{"compound": "PdSnF6", "space_group": "R-3, #148", "method": "r²SCAN", "density of states effective mass for electrons [m₀]": 13, "effective conduction band density of states (300 K) [per cm³]": 1.2e+21, "energy distance to the next-lowest conduction band with the same spin orientation [eV]": 0.08, "hole mass [m₀]": 22, "m*_DOS,h [m₀]": 21, "300 K effective density of valence-band states N_V [per cm³]": 2.5e+21}
{"compound": "La4Ti5Te3O24", "space_group": "P1", "method": "r²SCAN", "conduction-band effective mass [m₀]": 5.90}
{"compound": "Ca2AuSn3", "space_group": "Fmmm, #69", "method": "r²SCAN", "reflectivity for light of wavelength 450 nm [%]": 46, "reflectivity for light of wavelength 550 nm [%]": 52, "reflectivity for light of wavelength 633 nm [%]": 51, "reflectivity for light of wavelength 650 nm [%]": 50}
{"compound": "RbTlBe2F6", "space_group": "Imma, #74", "method": "r²SCAN", "energy above the convex hull [meV atom⁻¹]": 48, "cohesion energy [eV per atom]": 4.67, "density [g/cm^3]": 4.61, "heat of formation with spin-orbit effects included [eV per atom]": -3.077}
{"compound": "C6H4BaN2O5", "space_group": "P-1, #2", "method": "r²SCAN+rVV10", "computed a_V (lowest direct gap) [eV]": 2.08, "B [GPa]": 25.0}
{"compound": "La4Ni3RuSi4", "space_group": "P-4m2, #115", "method": "r²SCAN", "second-order elastic constant C11 [GPa]": 134, "second-order elastic constant C12 [GPa]": 26.1, "second-order elastic constant C13 [GPa]": 39.5, "second-order elastic constant C33 [GPa]": 51.2, "second-order elastic constant C44 [GPa]": 20.4, "second-order elastic constant C66 [GPa]": 49.5}
{"compound": "Ca2FeRhO6", "space_group": "P-1, #2", "method": "r²SCAN+U", "mean Bader atomic volume of calcium [Å3]": 11.5, "mean Bader atomic volume of iron [Å3]": 7.2, "mean Bader atomic volume of rhodium [Å3]": 10.0, "mean Bader atomic volume of oxygen [Å3]": 12.1}
{"compound": "SrCu4P2", "space_group": "P42/mnm, #136", "method": "r²SCAN", "interband part of Im ε(ω) at a photon energy of 3 eV": 10, "interband part of Im ε(ω) at a photon energy of 5 eV": 7.5}
{"compound": "C6H8KN5O2", "space_group": "C2/c, #15", "method": "r²SCAN+rVV10", "ratio of bulk to shear moduli (K/G)": 2.76, "compressional wave velocity [km s⁻¹]": 3.94, "transverse elastic wave velocity v_t [km s⁻¹]": 1.95, "Debye velocity [km s⁻¹]": 2.19, "Debye temperature T_D [K]": 297, "theoretical minimum κ_L [W/m·K]": 0.90}
{"compound": "anti-ThCr2Si2-type Er2BiO2", "method": "r²SCAN", "N(E_F) [per eV per atom]": 0.11}
{"compound": "γ′-Ni3Al", "space_group": "Pm-3m", "method": "r²SCAN", "E_form [eV per atom]": -0.4, "measured": "formation enthalpy -150.8 kJ/mol (α')"}
{"compound": "Ca2Pt4Zn3", "space_group": "Cmce, #64", "method": "r²SCAN", "second-order elastic constant C11 [GPa]": 188, "second-order elastic constant C12 [GPa]": 76.2, "second-order elastic constant C13 [GPa]": 103, "second-order elastic constant C22 [GPa]": 158, "second-order elastic constant C23 [GPa]": 107, "second-order elastic constant C33 [GPa]": 184}
{"compound": "Th3Ge2", "space_group": "P4/mbm, #127", "method": "r²SCAN", "interband part of Im ε(ω) at a photon energy of 0.5 eV": 69, "interband part of Im ε(ω) at a photon energy of 0.75 eV": 58, "interband part of Im ε(ω) at a photon energy of 1 eV": 39, "interband part of Im ε(ω) at a photon energy of 1.25 eV": 39, "interband part of Im ε(ω) at a photon energy of 1.5 eV": 36, "interband part of Im ε(ω) at a photon energy of 2 eV": 26}
{"compound": "In(NH3)(NH2)F2", "space_group": "P21/c, #14", "method": "r²SCAN+rVV10", "average Bader charge of In [e]": 1.95, "average Bader charge of N [e]": -1.29, "average Bader charge of H [e]": 0.45, "average Bader charge of F [e]": -0.80}
{"compound": "Ac4AuS7", "space_group": "C2/m, #12", "method": "r²SCAN+rVV10", "plasma energy [eV]": 2.15, "r.m.s. Fermi speed [×10⁵ m/s]": 11.8, "bulk resistivity × electron mean free path [×10⁻¹⁶ Ω m²]": 125, "minimum plasma energy ħω_p [eV]": 0.03, "maximum plasma energy ħω_p [eV]": 3.73, "product of bulk resistivity and mean free path (ρ_0λ) along the optimal axis [×10⁻¹⁶ Ω m²]": 41.7}
{"compound": "CsTcF6", "space_group": "R-3m", "method": "r²SCAN", "300 K effective density of valence-band states N_V [per cm³]": 8.3e+20, "separation of the two highest valence bands in the VBM spin channel [eV]": 0.00, "energy spacing ΔE between the α- and β-spin valence-band tops [eV]": 2.65}